Simulation summary

At the DFT-r2SCAN level, ordered Sn0.25Ge0.75 (Cm) (remark: doubtful: it includes the strain energy of another functional's geometry) shows an enthalpy of formation of 0.06 eV per atom. At the DFT-PBEsol level, TaW (I41/amd) (remark: doubtful: it includes the strain energy of another functional's geometry) shows an enthalpy of formation of -0.04 eV per atom.